With HSE06-D3(BJ)//r2SCAN+rVV10, we obtain for the reaction O-W(NtBu)2(NMe2)* + NH3 → O-W(NtBu)(NH2)(NHtBu)(NMe2)* (addition across a double bond; following O-H* + W(NtBu)2(NMe2)2 → O-W(NtBu)2(NMe2)* + HNMe2; the grafted W is bonded to one O of the surface) on low-cristobalite SiO$_{2}$(101) carrying 4.9 single (Q³) SiOH groups per 100 Å² (lateral cell size 1.63 nm²) a calculated band gap of the thin slab before the reaction step (surface states included) of 5.08 eV, a vacuum-referenced highest occupied level of the unreacted slab of -6.15 eV, an energy of the slab's lowest unoccupied state relative to the vacuum level before reaction of -1.07 eV, a calculated HOMO–LUMO gap of the thin slab at the TS (including surface states) of 4.50 eV and a calculated E$_{gap}$ (thin slab, incl. surface states, products adsorbed) of 4.57 eV.